## H-terminated Si(100)-(2×1), one H per dimer atom, etch step (*Si)2(*SiH)SiH + Cl2(g) → (*Si)(*SiH)SiHCl + *SiCl (Cl2 breaking the Si-Si back bond), 1.18 nm² supercell
r2SCAN+rVV10 results
remark: other bonds change too
length of the new Si-Cl bond in the product (shorter of two): 2.07 Å
length of the new Si-Cl bond in the product (longer of two): 2.17 Å